Simulation summary

Calculations on a surface Co atom (bonded to 9 Co, and to O of the adsorbate; 0.2 Å above the adsorbate-free surface's top heavy atom; one of 2 alike) beside intact adsorbed O3 on bare Co(0001) (coverage 1.19 per nm²) with PBEsol ΔSCF on r2SCAN+rVV10 geometries (remark: at best metastable, as a reacted form is lower; about the mean of a spin-split line) yield a cobalt 2p3/2 core-electron binding energy shift (ΔCEBE) from the same level in the substrate of 0.06 eV.
Calculations on a surface Co atom (bonded to 7 Si, and to I of the adsorbate; 0.6 Å below the adsorbate-free surface's top heavy atom) beside reacted TiI4 (split into I3Ti (on Co and Si) and I (on Co and Si)) on clean Si-Co-Si trilayer-terminated CoSi2(111) (θ = 0.91 nm⁻²) with RPBE ΔSCF on r2SCAN+rVV10 geometries (remark: its lab check passed, but had no case like this; other products may be lower) yield a cobalt 2p3/2 core-electron binding energy shift (ΔCEBE) from the same level in the substrate of -0.20 eV.